Simulation summary

* CoGa$_{3}$(001) (P4$_{2}$/mnm) grown on CdS(110) (F-43m): r²SCAN+rVV10 (remark: this method failed a lab check: work of separation) interfacial work of separation 1.21 J/m²
* TaN(10-10) (P-6m2) grown on Co(111) (Fm-3m): r²SCAN+rVV10 interfacial work of separation 3.15 J/m², minimum interfacial distance 1.91 Å, ΔΦ (film relative to the substrate) 0.245 eV
* InSb(110) (F-43m)/Ga$_{2}$AsP(100) (P-4m2) [zincblende (110)] heterojunction, lattice match 3: r²SCAN+rVV10 with HSE06 band edges VBO (film − the substrate) 0.179 eV, CBO (film − the substrate) -1.49 eV
* Fm-3m VN(100) on Fddd Sc2Te3(001): r²SCAN+rVV10 minimum interfacial distance 2.22 Å, interfacial dipole -0.864 eV